DFT results

hydroxylated wurtzite ZnO(10-10) with 3.0 singly coordinated (terminal) OH, 3.0 bridging OH and 3.0 H<sub>2</sub>O per nm², reaction O-H* + SiH(NMe2)3 → O-SiH(NMe2)2* + HNMe2 (first ligand exchange), 1.34 nm² cell | HSE06-D3(BJ)//r2SCAN+rVV10 (remark: r2SCAN+rVV10 missed its lab check on barriers; a higher saddle may lie on the way; a lower path may exist; the path ends above the lowest product, and the step's own rise may be far lower) | ΔE‡_overall, largest rise from any state to a subsequent one, desorption step included: 0.59 eV
a-In–Ga–Zn–O with cation ratio In:Ga:Zn = 1:4:1, O atom (bonded to 1 In and 2 Ga; to 3 Ga without the defect; 2.30 Å from the defect) at an O vacancy (charge +2; the missing O was bonded to 3 In and 1 Ga; nearest metals In at 2.4 Å, In at 2.5 Å, In at 2.5 Å, Ga at 2.5 Å and Ga at 3.2 Å) | DFT (r2SCAN) (remark: such values missed their lab check; a learned potential made the glass; includes a lasting rearrangement of the glass) | ¹⁷O quadrupole coupling constant (C_Q): 5.97 MHz | quadrupolar asymmetry parameter η<sub>Q</sub>: 0.61
hexagonal GaN, O<sub>N</sub>–S<sub>N</sub> complex, net spin 1 μB at charge +1 and 0 μB at charge 0 | DD-r2SCAN (remark: one charge is never the lowest (negative U); the pair isn't bound at some charges) | ε(+/0) − E<sub>v</sub>: 3.17 eV | E<sub>c</sub> − ε(+/0): 0.52 eV
ferroelectric o-phase (Pca21) HfO<sub>2</sub> (001) layer between two grounded Ta-terminated TaN (111) contacts, 8 cation planes thick, rock-salt TaN strained to fit the film, abrupt single-domain model, polarization counted from cubic fluorite | r2SCAN+rVV10 (remark: not checked against measurements; an electrode reconstructed) | out-of-plane electric field E<sub>z</sub> inside the film (negative if antiparallel to P): 4.8 MV/cm
NO adsorbed on the MeCp-precovered Rh(111) surface (1.9 MeCp/nm²), 1.57 nm² cell | r2SCAN+rVV10//rev-vdW-DF2 (remark: the same calculation in rev-vdW-DF2 missed its lab check on clean surfaces; the slab's lower magnetic state isn't used; the clean surface's cell may differ in width) | change in E<sub>ads</sub> with respect to the pristine surface (positive = less strongly bound): -0.07 eV
aqueous-phase scission of the silicon–germanium bond in SiH<sub>2</sub>(GeH<sub>3</sub>)-GeH<sub>3</sub> (a molecular model for SiGe) by the HF<sub>2</sub>⁻ ion, 2 further explicit waters, etchant at 1 mol/L, associative path | r2SCAN-D4/SMD//B3LYP-D4 (remark: this method missed its lab check) | complexation free energy at 25 °C (reactant complex minus separated reactants): 27.7 kJ/mol | ΔG‡(TS1) vs. separated reactants (Si–F formation, 25 °C): 58.1 kJ/mol | relative Gibbs energy of intermediate 1 (adduct, 25 °C, separated reactants = 0): 56.0 kJ/mol | free energy of intermediate 2, with the bond cleaved and a new group on the centre, relative to the isolated reactants at 25 °C: 79.8 kJ/mol | ΔG(separated reactants → TS3, 25 °C) for Si–F formation coupled with 2 H transfers: 81.6 kJ/mol | G(product complex) − G(separated reactants) at 25 °C: -42.2 kJ/mol
Ru [P6<sub>3</sub>/mmc], periodically ordered alloy containing 1 Se_Ru per 16 Ru lattice sites, neutral Ru15Se cell of symmetry Pm, in tension along [0001], other stresses relaxed | DFT (r2SCAN) (remark: run without spin, though a magnetic state lies lower at the highest stress; the cell distorts with no load, and only one orientation of that was followed) | d(Ru–Ru) (most elongated Ru–Ru bond, tensile strain ε = 10%): 3.128 angstrom | d(Ru–Ru) (most elongated Ru–Ru bond, tensile strain ε = 11.2%): 3.177 angstrom | d(Ru–Ru) (most elongated Ru–Ru bond, tensile strain ε = 12.5%): 3.226 angstrom
bare Mo(110), one impact of a neutral 25 eV Ne atom, incident along the normal, on a line that passes 0.87 Å from Mo at the top and 0.84 Å from Mo 2.1 Å below the top, slab at 0 K, at the moment of the greatest force on the projectile | r2SCAN molecular dynamics (remark: one trajectory, not a mean) | force F exerted on the projectile: 56.0 eV/Å | instantaneous distance of the projectile from the nearest molybdenum atom: 1.41 angstrom | projectile depth d below the host's uppermost atom (d < 0 above it): -0.97 angstrom | projectile kinetic energy: 7.20 eV